First-principles data

With rev-vdW-DF2, we obtain for the transition state for diffusion of B into the N-terminated ε-TaN(10-11) surface (1.2 B atoms/nm², between its most stable site up to 2.15 Å deep and that 2.15 to 4.3 Å deep) (remark: the saddle leads to a state with a displaced host atom) a largest displacement of a host atom of 1.11 Å and a strain energy of the host lattice of 3.02 eV.
With rev-vdW-DF2, we obtain for subsurface interstitial P under the Pd(100) surface (1.6 P atoms/nm², most stable site up to 2.15 Å deep) (remark: a host atom moved far off its site; metastable, as a structure with a displaced host atom lies lower) a largest displacement of a host atom of 1.28 Å and a strain energy of the host lattice of 1.62 eV.
With rev-vdW-DF2, we obtain for subsurface C interstitial at the Al-terminated Al₃Ti(110) surface (1.4 × 10¹⁴ C atoms/cm², most stable position down to a depth of 2.15 Å) a largest displacement of a host atom of 0.19 Å and a strain energy of the host lattice of 0.21 eV.
Calculations on the transition state for diffusion of B into the Si-terminated MnP-type RhSi(011) surface (axes b < a < c, 1.3 B atoms/nm², between its most stable site up to 2.15 Å deep and that 2.15 to 4.3 Å deep) with rev-vdW-DF2 yield a largest displacement of a host atom of 1.21 Å and a strain energy of the host lattice of 2.28 eV.
With rev-vdW-DF2, we obtain for the transition state for diffusion of H into the Al-terminated γ-TiAl(110) surface (indices of the four-atom cell, 1.5 H atoms/nm², between its most stable site up to 2.15 Å deep and that 2.15 to 5 Å deep) a largest displacement of a host atom of 0.13 Å and a strain energy of the host lattice of 0.14 eV.
With rev-vdW-DF2, we obtain for the transition state of O penetration into the stepped Ru(10-15) surface (weakest-bound atom of a 4.9 atoms/nm² O adlayer (5 per supercell), between its preferred adsorption site and its preferred subsurface site in the top 2.15 Å, others still adsorbed) a largest displacement of a host atom (in the cell, from all its O atoms together) of 1.07 Å and a strain energy of the host lattice (in the cell, from all its O atoms together) of 2.72 eV.
With rev-vdW-DF2, we obtain for atomic H on the Rh(100) surface (the most weakly bound atom of an adsorbed layer of 15.5 H atoms/nm² (9 per cell), with the others left on the surface, most stable site) a largest displacement of a host atom (in the cell, from all its H atoms together) of 0.10 Å and a strain energy of the host lattice (in the cell, from all its H atoms together) of 0.11 eV.
Calculations on B/Ni(111) (ferromagnetic) (B areal density 2.1 nm⁻², minimum-energy site) with rev-vdW-DF2 yield a largest displacement of a host atom of 0.07 Å and a strain energy of the host lattice of 0.08 eV.
Calculations on the transition state for B diffusion into Cu(100) (between the most stable absorbed states of B at depths ≤ 2.15 Å and 2.15–4.3 Å, at 1.7 atoms/nm²) with rev-vdW-DF2 (remark: a whole plane shifted sideways, so it may depend on the slab's size) yield a largest displacement of a host atom of 0.82 Å and a strain energy of the host lattice of 1.32 eV.
Calculations on subsurface interstitial F under the Ni-terminated δ-Ni2Si(100) surface (axes b < a < c, the most weakly bound atom of an adsorbed layer of 5.7 F atoms/nm² (3 per cell), with the others left on the surface, most stable site up to 2.15 Å deep) with rev-vdW-DF2 yield a largest displacement of a host atom (in the cell, from all its F atoms together) of 1.24 Å and a strain energy of the host lattice (in the cell, from all its F atoms together) of 1.47 eV.
With rev-vdW-DF2, we obtain for the atomic B adsorbate on the Mo(111) slab (B areal density 1.9 nm⁻², minimum-energy site) a largest displacement of a host atom of 0.25 Å and a strain energy of the host lattice of 0.38 eV.
Calculations on subsurface O interstitial at the Si-terminated ZrSi₂(021) surface (lattice axes ordered c < a < b, 1.6 O/nm², most favourable site in the 2.58–5.16 Å subsurface region) with rev-vdW-DF2 yield a largest displacement of a host atom of 0.62 Å and a strain energy of the host lattice of 1.11 eV.
With rev-vdW-DF2, we obtain for the transition state for diffusion of H into the Si/Ti-terminated C54-TiSi2(131) surface (axes a < b < c, the most weakly bound atom of an adsorbed layer of 9.5 H atoms/nm² (7 per cell), with the others left on the surface, between its most stable site up to 2.15 Å deep and that 2.15 to 4.3 Å deep) a largest displacement of a host atom (in the cell, from all its H atoms together) of 0.28 Å and a strain energy of the host lattice (in the cell, from all its H atoms together) of 0.91 eV.
Calculations on interstitial O in the subsurface of Al/Co-terminated CoAl(110) (least strongly bound atom of the O adlayer (4.4 nm⁻², 3 per cell), lowest-energy site at a depth of up to 2.15 Å, other adatoms remaining on the surface) with rev-vdW-DF2 yield a largest displacement of a host atom (in the cell, from all its O atoms together) of 0.76 Å and a strain energy of the host lattice (in the cell, from all its O atoms together) of 1.46 eV.
With rev-vdW-DF2, we obtain for the transition state for diffusion of H into the Co/Si-terminated CoSi2(110) surface (the most weakly bound atom of an adsorbed layer of 9.9 H atoms/nm² (8 per cell), with the others left on the surface, between its most stable site on the surface and that up to 2.15 Å deep) (remark: the saddle leads to a state with another adatom moved) a largest displacement of a host atom (in the cell, from all its H atoms together) of 0.38 Å and a strain energy of the host lattice (in the cell, from all its H atoms together) of 0.55 eV.
With rev-vdW-DF2, we obtain for atomic Cl on the TiN(100) surface (Cl areal density 1.4 nm⁻², minimum-energy site) a largest displacement of a host atom of 0.23 Å and a strain energy of the host lattice of 0.45 eV.
With rev-vdW-DF2, we obtain for subsurface P interstitial at the Si-terminated IrSi(011) surface (cell axes with b < a < c, 1.3 P/nm², most stable site 2.15–4.3 Å below the surface) (remark: a whole plane shifted sideways, so it may depend on the slab's size) a largest displacement of a host atom of 0.93 Å and a strain energy of the host lattice of 3.26 eV.
With rev-vdW-DF2, we obtain for atomic H on the ferromagnetic Co(0001) surface (the most weakly bound atom of an adsorbed layer of 10.5 H atoms/nm² (5 per cell), with the others left on the surface, most stable site) a largest displacement of a host atom (in the cell, from all its H atoms together) of 0.08 Å and a strain energy of the host lattice (in the cell, from all its H atoms together) of 0.05 eV.
Calculations on the TS geometry for migration of atomic oxygen into the PtSi(011) surface terminated by Si (axes b < a < c, 1.3 O atoms/nm², between its most stable site up to 2.37 Å deep and that 2.37 to 4.73 Å deep) with rev-vdW-DF2 yield a largest displacement of a host atom of 0.64 Å and a strain energy of the host lattice of 1.88 eV.
With rev-vdW-DF2, we obtain for interstitial P in the Ir(100) subsurface (1.7 × 10¹⁴ P atoms/cm², most stable position down to a depth of 2.15 Å) (remark: the real surface reconstructs, unlike this one; a host atom moved far off its site) a largest displacement of a host atom of 1.33 Å and a strain energy of the host lattice of 4.38 eV.
With rev-vdW-DF2, we obtain for the activated complex for nitrogen diffusion into the (0001) face of Ti₅Si₃ terminated by silicon and titanium (N areal density 2.1 nm⁻², path endpoints: lowest-energy sites on the surface and up to 2.15 Å below it) a largest displacement of a host atom of 0.73 Å and a strain energy of the host lattice of 0.63 eV.
Calculations on interstitial B in the subsurface of Al/Ru-terminated RuAl(110) (B coverage of 1.3 atoms/nm², most favorable site 2.15 to 4.3 Å beneath the surface) with rev-vdW-DF2 yield a largest displacement of a host atom of 0.62 Å and a strain energy of the host lattice of 1.55 eV.
With rev-vdW-DF2, we obtain for the TS geometry for migration of atomic carbon into the ScSi(010) surface terminated by Sc (axes c < a < b, 1.7 C atoms/nm², between its most stable site up to 2.15 Å deep and that 2.15 to 4.3 Å deep) a largest displacement of a host atom of 1.23 Å and a strain energy of the host lattice of 1.26 eV.
Calculations on the transition state for N diffusion into Ti(0001) (between the most stable absorbed states of N at depths ≤ 2.15 Å and 2.15–4.3 Å, at 1.9 atoms/nm²) with rev-vdW-DF2 (remark: magnetic, but relaxed without spin) yield a largest displacement of a host atom of 0.55 Å and a strain energy of the host lattice of 1.24 eV.
Calculations on subsurface O interstitial at the Al-terminated Al₃Ta(110) surface (O coverage of 1.4 atoms/nm², most favorable site 2.15 to 5 Å beneath the surface) with rev-vdW-DF2 yield a largest displacement of a host atom of 0.21 Å and a strain energy of the host lattice of 0.54 eV.
With rev-vdW-DF2, we obtain for atomic F on the Ru/Si-terminated CsCl-type RuSi(110) surface (F areal density 1.4 nm⁻², minimum-energy site) a largest displacement of a host atom of 0.58 Å and a strain energy of the host lattice of 0.35 eV.
With rev-vdW-DF2, we obtain for the transition state for C diffusion into W(100) (between the most stable absorbed states of C at depths ≤ 2.15 Å and 2.15–4.3 Å, at 1.2 atoms/nm²) a largest displacement of a host atom of 0.36 Å and a strain energy of the host lattice of 2.12 eV.